Calculated properties

[r2SCAN+U] CrV2O6 in P4_2/mnm, #136: interband part of Im ε(ω) at a photon energy of 3 eV = 3.5, interband part of Im ε(ω) at a photon energy of 5 eV = 5.8
[r2SCAN] La3Mg3PtAu2 in P-62m, #189: La 5d PDOS per atom integrated over occupied states = 2.5, occupied La 5d band centre relative to EF = -2.08 eV, La 4f PDOS per atom integrated over occupied states = 0.2, occupied La 4f band centre relative to EF = -1.73 eV, Pt 5d PDOS per atom integrated over occupied states = 9.3, occupied Pt 5d band centre relative to EF = -3.32 eV
[r2SCAN+rVV10] Mg2SnBr6 in P-31m, #162: energy spacing of the two uppermost valence bands = 1.59 eV
[r2SCAN with spin–orbit coupling] C12H24AgI3S6 in C2/m, #12: valence-band spin-splitting energy = 0.00 meV, linear-in-k valence-band spin-splitting parameter = 0.00 eV Å, conduction-electron spin splitting = 0.00 meV, CB spin-splitting coefficient α = 0.00 eV Å